r²SCAN predicts that bytízite (Cu3SbSe3) has a K0 of 58 GPa. r²SCAN predicts that Ag2PdF5 in C2/c has a magnetic moment per atom of 0.0 μB per atom.